First-principles data

B2 MnPd, Mn-site Ti, 1 in 16
functional: r2SCAN
remark: not the ground state
lattice parameter a: 3.116 angstrom
average bond length at the dopant site (8 nearest neighbors): 2.666 angstrom
relative change in mean atomic volume: 0.427 %